Simulation summary

When the (100) face of Pd$_3$AuIn (space group Cmcm) (slab thickness = 4.6 Å) is calculated with r2SCAN, the mean distance to the nearest neighbour is 2.740 Å, the distance between the film's outermost nuclei is 2.374 Å and the shortest distance between two atoms is 2.691 Å.

We ran r2SCAN on the (11-20) surface of IrPtTe6 (space group R-3) (13.1 Å film) and found that its mean distance to the nearest neighbour is 2.629 Å, its distance between the film's outermost nuclei is 12.71 Å and its shortest distance between two atoms is 2.567 Å.

We ran r2SCAN on the (100) face of MnNiCu$_2$ (space group I$\bar{4}$m2) (slab thickness = 3.6 Å) and found that its mean distance to the nearest neighbour is 2.421 Å, its distance between the film's outermost nuclei is 2.234 Å and its shortest distance between two atoms is 2.392 Å.

We ran r2SCAN on the (100) face of NiCu$_2$Al (space group I4/mmm) (slab thickness = 3.5 Å) and found that its mean distance to the nearest neighbour is 2.403 Å, its distance between the film's outermost nuclei is 1.764 Å and its shortest distance between two atoms is 2.341 Å.